hydroxylated α-cristobalite SiO2(101) with 4.9 single silanols per nm², reaction O-WCl4* + H2 → O-WHCl3* + HCl (co-reactant's ligand exchange; following O-H* + WCl5 → O-WCl4* + HCl; the grafted W is bonded to one O and one OH of the surface), periodic surface cell, 1.63 nm² by transition-state theory on RPBE//r²SCAN+rVV10 (remark: r2SCAN+rVV10 missed its lab check on barriers) => log10 of the gas-surface reaction rate in s⁻¹ per free site at a reactant gas pressure of 1 Torr and 100 °C -7.5, log10 of the gas-surface reaction rate in s⁻¹ per free site at a reactant gas pressure of 1 Torr and 200 °C -4.9, log10 of the gas-surface reaction rate in s⁻¹ per free site at a reactant gas pressure of 1 Torr and 300 °C -3.2, log10 of the gas-surface reaction rate in s⁻¹ per free site at a reactant gas pressure of 1 Torr and 400 °C -2.1
β-Si3N4(0001) with a mixed termination of 6.0 NH2 nm⁻² and 6.0 NH nm⁻², etch step (*N)2(*NH)Si(OCH3) + HCl(g) → (*N)2(*NH)SiCl + CH3OH(g) (HCl replacing OCH3), supercell cross-section 1.50 nm² by transition-state theory on HSE06-D3(BJ)//r²SCAN+rVV10 with a CCSD(T) cluster correction (remark: r2SCAN+rVV10 missed its lab check on barriers; a higher saddle may lie on the way; the saddle may be that of another motion) => log₁₀[r(1 Torr, 250 °C)/s⁻¹] for reaction from the gas phase (r per free site) -13.0, log₁₀[r(1 Torr, 600 °C)/s⁻¹] for reaction from the gas phase (r per free site) -6.3
Br-terminated Ge(111) with one Br per top-layer Ge atom, etch step (*Ge)3GeBr + H2O(g) → (*Ge)3Ge(OH) + HBr(g) (H2O replacing Br), 1.25 nm^2 surface supercell by transition-state theory on HSE06-D3(BJ)//r²SCAN+rVV10 (remark: r2SCAN+rVV10 missed its lab check on barriers) => log10 of the rate of passing over the activation barrier in s⁻¹ per available site, gas reactant at 1 Torr, 25 °C -19.6, log10 of the rate of passing over the activation barrier in s⁻¹ per available site, gas reactant at 1 Torr, 250 °C -10.7, log10 of the rate of passing over the activation barrier in s⁻¹ per available site, gas reactant at 1 Torr, 600 °C -5.9, log10 k (k in s⁻¹) at 25 °C, starting from the adsorbed state -12.6
bare zinc-blende ZnS(110), etch step *Zn + *SH + HBr(g) → *Zn-Br + H2S(g) (HBr turning SH into H2S; once the site has reacted with 1 HBr), 1.22 nm² cell by transition-state theory on ωB97M-V//r²SCAN+rVV10 (remark: not checked against measurements; a higher saddle may lie on the way; a lower path may exist; the barrier may be largely the molecule's release from another site; the saddle may be that of another motion) => log10 of the rate of passing over the activation barrier in s⁻¹ per available site, gas reactant at 1 Torr, 25 °C -2.8, log10 of the rate of passing over the activation barrier in s⁻¹ per available site, gas reactant at 1 Torr, 250 °C -0.2, log10 of the rate of passing over the activation barrier in s⁻¹ per available site, gas reactant at 1 Torr, 600 °C 1.2, log10 k (k in s⁻¹) at 25 °C, starting from the adsorbed state -0.1, log10 k (k in s⁻¹) at 250 °C, starting from the adsorbed state 5.8, log10 k (k in s⁻¹) at 600 °C, starting from the adsorbed state 8.9